Computed values

r2SCAN gives wolframite InTaO$_{4}$ [P2/c] a total (electronic + ionic) dielectric constant of 17.0.
PBE predicts that cubic Pt [Fm-3m] has an average DOS within approximately ±0.2 eV of the Fermi level of 1.838 states/eV per atom and a Fermi velocity averaged over the Fermi surface of 4.193 10⁵ m/s.